Computed values

At the r²SCAN level, GaCoFeTi (F-43m, No. 216) (same cell size and shape as TiFeCoAl) shows a magnetization M of 0.00 μ_B/atom.

At the AM05 level, alpha-WO3 (P4/nmm, No. 129) (biaxial ε∥ = -3.6%, (100) plane) (remark: doubtful: the cell's symmetry or starting geometry may have kept it from a lower structure) shows a maximum zone-centre vibrational frequency of the computational cell of 1058 cm-1, an energy relative to the unstrained structure of 47.94 meV atom⁻¹ and an avg. in-plane stress (+ = tension) of -5.213 GPa.

At the rev-vdW-DF2 level, Ba5Se4Te (Immm, No. 71) shows a computed Eg of 1.81 eV.

At the r²SCAN level, scheelite-type LuAsO4 shows an E_f of -2.58 eV/atom.